We ran PET-OMat-S (machine-learned potential) on a (100) slab of orthorhombic NiGe (5.4 Å film) and found that its specific surface energy is 1.5 J/m².